Calculations on a neutral tellurium antisite on the selenium site (site 3 of 3) in Pb6Se5Te [Pmmm, No. 47] (24-atom cell, from the pure elements) with r²SCAN yield a formation energy E_f of 0.37 eV.
With HSE06+D3(BJ), we obtain for Sn substituting for Sb (site 2 of 4) in Bi2Sb4Te9 [P3m1] (1 in 12) a computed widest DOS gap near the Fermi level EF of 0.437 eV and a computed HOMO-LUMO energy gap ΔEHL of 0.000 eV.
With r²SCAN, we obtain for Co2NiCu3 [P3m1, No. 156] (remark: without LO-TO splitting) a highest phonon wavenumber at q = 0 (without LO–TO splitting) of 280 cm⁻¹.
With r²SCAN, we obtain for Nb2Co3Al(10-10) surface [P63/mmc, No. 194] (4.2 Å film) a vacuum work function of 4.01 eV.
Calculations on Pd3Al(101) surface [I4/mcm, No. 140] (6.7 Å film) with HSE yield a computed band gap of 0.00 eV.
With r²SCAN, we obtain for a bismuth substitutional on aluminum (next to 10 Al and 2 Mo) in MoAl5 [R-3c, No. 167] (2.5% Bi) an electronic density of states near the Fermi level (within about 0.4 eV) of 0.294 states/eV per atom.
Calculations on a chlorine substitutional on selenium (site 2 of 5) in Cd5ZnSe5Te [P1, No. 1] (1 in 10) with HSE (remark: doubtful: it includes the strain energy of another functional's geometry) yield an energy of substitution of 1.03 eV.
Calculations on a neutral Cs vacancy in Cs4CaF5 [I4/m] (30-atom cell) with r²SCAN yield an electronic density of states near the Fermi level (within about 0.4 eV) of 0.153 states/eV per atom.
With r2SCAN+SOC, we obtain for ScZnSn(010) surface [Pnma, No. 62] (8.6 Å film) a vacuum work function of 4.29 eV.
With LDA, we obtain for PtS2(001) surface [Fd-3m, No. 227] (5.0 Å film) (remark: doubtful: it includes the strain energy of another functional's geometry) an E_surf of 0.90 J m-2.
With HSE, we obtain for GaTaO4(010) surface [Pbcn, No. 60] (5.8 Å film) an electron affinity χ of 3.16 eV.
Calculations on PbMgSnSe3 [C2, No. 5] with r2SCANh yield an onset energy of strong light absorption (abs. coeff. 10/μm) of 1.996 eV, a reflectance (589 nm) of 41.54 %, an index of refraction at 589 nm of 4.527, an imaginary part of the refractive index at 589 nm of 0.656, an index of refraction at 193 nm of 1.324 and an imaginary part of the refractive index at 193 nm of 1.702.
With WC, we obtain for the (010) surface of Au2Ag6Sb [Immm] (4.3 Å film) (remark: doubtful) a vacuum work function of 4.01 eV.
With GGA-PBEsol, we obtain for the (10-10) surface of FrKI2 [R-3m] (12.0 Å film) a computed minimum direct energy gap of 2.421 eV.
Calculations on a 2D sheet of MgSn3O4 [C2/m, No. 12] (1 layer) with r²SCAN yield a computed minimum direct energy gap of 2.611 eV.
Calculations on a neutral missing indium atom in In4Ga3AlSe8 [P-42m, No. 111] (32-atom cell) with LDA (remark: doubtful: a reported test of magnetic order or of stability may not show what is said of it) yield an electronic density of states near the Fermi level (within about 0.4 eV) of 0.248 states/eV per atom.
With HSE, we obtain for a gallium substitutional on zinc in ScAuZnIn [F-43m, No. 216] (1 in 8) (remark: doubtful: it includes the strain energy of another functional's geometry) an energy of substitution of 0.23 eV.
With GGA-PBEsol, we obtain for a germanium substitutional on arsenic (7-fold site) in CaAs2 [Pnma, No. 62] (1 in 16) (remark: doubtful) a total magnetic moment per cell of 0.403 μB and a largest single-site spin moment (m_max) of 0.049 μB.
Calculations on Gd substituting for Nb in A15 Nb3Pt [Pm-3n] (1 in 24) with LDA+U+SOC yield an electronic density of states near the Fermi level (within about 0.4 eV) of 1.020 states/eV per atom, a total magnetic moment per cell of 7 μB, a largest single-site spin moment (m_max) of 6.889 μB and a highest atom-resolved orbital moment mL in absolute value of 0.007 μB.
With HISS, we obtain for WMo3 [Fm-3m] a computed HOMO-LUMO energy gap ΔEHL of 0.000 eV.
With GGA-PBEsol, we obtain for Y6AuAg5(001) surface [P2/m, No. 10] (15.2 Å film) a computed band gap of 0.00 eV.
With r2SCAN+D3(BJ), we obtain for the (100) surface of MgBeSn2As4 [I-4] (8.7 Å film) an E_surf of 1.01 J m-2.
With HSEsol, we obtain for a neutral missing chlorine atom in Cs2AgCl [Cmcm, No. 63] (40-atom cell) a total magnetic moment per cell of 1 μB and a largest single-site spin moment (m_max) of 0.011 μB.
With rVV10, we obtain for a sheet of Ta2W2MoS10 [Cm] (1 layer) an electron affinity χ of 5.71 eV.
Calculations on a neutral missing yttrium atom in YAuSi [P63mc, No. 186] (24-atom cell, from the pure elements) with MS0 yield a formation energy E_f of 4.37 eV.
Calculations on KTlCl2 [R3m] with mBEEF yield a CBM effective mass of 1.39 m_0.
Calculations on a neutral titanium antisite on the magnesium site in MgTi4N5 [Immm, No. 71] (50-atom cell) with HSE yield an electronic density of states near the Fermi level (within about 0.4 eV) of 0.251 states/eV per atom.
Calculations on Ca2Mg5Y(100) surface [I4/mmm, No. 139] (5.3 Å film) with r²SCAN yield an electronic density of states near the Fermi level (within about 0.2 eV) of 0.911 states/eV per atom.
Calculations on Hf3TaMn4 [P4/mmm] with r²SCAN yield a lattice parameter a of 3.125 angstrom and a unit-cell parameter c of 12.62 angstrom.
Calculations on TaPt2Si3 [Pmc21, No. 26] with GGA-PBEsol yield a wavenumber of the lowest-lying optical phonon at the Brillouin zone centre (negative if imaginary) of 57.97 cm⁻¹.
With r2SCAN+SOC, we obtain for TiZnGa [P-6m2, No. 187] a volume of 15.1 Å3/atom.
With MACE-MPA-0 (machine-learned potential), we obtain for KScTeS [C2/m, No. 12] (remark: doubtful: the cells may differ in a second way, such as a distortion that only some of them made, so their differences needn't come from the stated change) a bulk modulus B0 of 31 GPa.